crystal	symmetry	case	method	remark	result
(110) Cr3Si4 surface	I4/mmm	4.3-Å-thick slab	DFT-PBEsol	-	density of states N(E) averaged over approximately E_F ± 0.2 eV 0.687 states/eV per atom; spin polarisation near the Fermi level 16.48 %; highest spin moment of any atom 1.109 μ_B
(100) SrInN surface	P4/nmm	9.6-Å-thick slab	rMS-RPBEl	doubtful	density of states N(E) averaged over approximately E_F ± 0.2 eV 0.257 states/eV per atom
SiTe	R-3m	-	DFT-HSE06	-	density of states N(E) averaged over approximately E_F ± 0.2 eV 0.089 states/eV per atom
SrZn2	-	(10-11) thin film, with a thickness of about 14 Å	DFT-HSE06	-	density of states N(E) averaged over approximately E_F ± 0.2 eV 0.726 states/eV per atom
LaSc2Al2	P4/mbm	-	GAM	-	density of states N(E) averaged over approximately E_F ± 0.2 eV 0.941 states/eV per atom
RhPtNi2	P4mm	(110) surface, 3.8 Å film	DFT-r2SCAN	-	density of states N(E) averaged over approximately E_F ± 0.2 eV 0.976 states/eV per atom; spin polarisation near the Fermi level -55.21 %; highest spin moment of any atom 1.160 μ_B
(001) PoSe3 surface	Im-3m	17.6-Å-thick slab	WC	-	density of states N(E) averaged over approximately E_F ± 0.2 eV 0.618 states/eV per atom
(110) YScAgCu surface	F-43m	7.2-Å-thick slab	HSE12	-	density of states N(E) averaged over approximately E_F ± 0.2 eV 0.592 states/eV per atom
MgLaAgSi2	I-4m2	-	DFT-r2SCAN	-	density of states N(E) averaged over approximately E_F ± 0.2 eV 0.420 states/eV per atom
TiTa8	I4/mmm	-	vdW-DF	-	density of states N(E) averaged over approximately E_F ± 0.2 eV 1.516 states/eV per atom
FePt5Zn4	P4/mmm	-	DFT-HSE06	-	density of states N(E) averaged over approximately E_F ± 0.2 eV 0.238 states/eV per atom; spin polarisation near the Fermi level -20.86 %; highest spin moment of any atom 3.579 μ_B
(101) Ti4CuGa5 surface	P4/m	13.1-Å-thick slab	DFT-r2SCAN	-	density of states N(E) averaged over approximately E_F ± 0.2 eV 0.668 states/eV per atom
Ti2MoSb	P4/mmm	-	DFT-HSE06	-	density of states N(E) averaged over approximately E_F ± 0.2 eV 0.505 states/eV per atom; average Fermi velocity 4.803 10⁵ m/s
Ni2CuAl	I-4m2	-	DFT (LDA)	-	density of states N(E) averaged over approximately E_F ± 0.2 eV 0.513 states/eV per atom; average Fermi velocity 4.759 10⁵ m/s
InSn2	-	(001) thin film, about 7 Å thick, with lead in place of the outermost tin	DFT-PBEsol	doubtful	density of states N(E) averaged over approximately E_F ± 0.2 eV 0.576 states/eV per atom
BaMgAg	I4/mmm	(100) surface, 9.4 Å film	DFT-HSE06	doubtful	density of states N(E) averaged over approximately E_F ± 0.2 eV 0.547 states/eV per atom